## surface reaction Pt(CH2CHCH2)* + O* ⟶ Pt(CH2CCH2)* + OH* on the Pt(111) slab
r²SCAN+rVV10//rev-vdW-DF2 results
remark: the same calculation in rev-vdW-DF2 missed its lab check
activation barrier with respect to the separately adsorbed reactants: 1.49 eV